Computed values

HSE06 predicts that Mo3Co2Ni in P-6m2 (remark: doubtful) has an E_f of 0.33 eV atom⁻¹.